DFT results

Task: estimate the r2SCAN result for BaMg$_{2}$RuGa (P4/mmm).
Answer: interband contribution to ε$_{2}$ at 3 eV 9.9 and interband contribution to ε$_{2}$ at 5 eV 6.4

Task: estimate the r2SCAN result for TiRhGe (Pnma).
Answer: interband contribution to ε$_{2}$ at 3 eV 14 and interband contribution to ε$_{2}$ at 5 eV 10

Q: What does r2SCAN give for BaPd$_{3}$P$_{2}$ (C2/m)?
A: The interband contribution to ε$_{2}$ at 0.5 eV is 67, the interband contribution to ε$_{2}$ at 0.75 eV is 43, the interband contribution to ε$_{2}$ at 1 eV is 30, the interband contribution to ε$_{2}$ at 1.25 eV is 21, the interband contribution to ε$_{2}$ at 1.5 eV is 15 and the interband contribution to ε$_{2}$ at 2 eV is 9.8.

Task: estimate the r2SCAN result for PdSn2 (I41/acd).
Answer: interband contribution to ε$_{2}$ at 3 eV 14 and interband contribution to ε$_{2}$ at 5 eV 7.3

Q: What does r2SCAN give for Pd$_{3}$Pt$_{2}$Au$_{3}$ (Immm)?
A: The interband contribution to ε$_{2}$ at 3 eV is 10 and the interband contribution to ε$_{2}$ at 5 eV is 5.0.

Task: estimate the r2SCAN result for Ca$_{2}$LaNi$_{2}$ (C2/c).
Answer: interband contribution to ε$_{2}$ at 0.5 eV 50, interband contribution to ε$_{2}$ at 0.75 eV 44, interband contribution to ε$_{2}$ at 1 eV 33, interband contribution to ε$_{2}$ at 1.25 eV 25, interband contribution to ε$_{2}$ at 1.5 eV 22 and interband contribution to ε$_{2}$ at 2 eV 15

Task: estimate the r2SCAN result for WMo$_{8}$ (I4/mmm).
Answer: interband contribution to ε$_{2}$ at 0.5 eV 15, interband contribution to ε$_{2}$ at 0.75 eV 19, interband contribution to ε$_{2}$ at 1 eV 20, interband contribution to ε$_{2}$ at 1.25 eV 18, interband contribution to ε$_{2}$ at 1.5 eV 21 and interband contribution to ε$_{2}$ at 2 eV 30

Q: What does r2SCAN give for RhPd$_{2}$Au (R$\bar{3}$m)?
A: The interband contribution to ε$_{2}$ at 0.5 eV is 98, the interband contribution to ε$_{2}$ at 0.75 eV is 67, the interband contribution to ε$_{2}$ at 1 eV is 45, the interband contribution to ε$_{2}$ at 1.25 eV is 37, the interband contribution to ε$_{2}$ at 1.5 eV is 32 and the interband contribution to ε$_{2}$ at 2 eV is 22.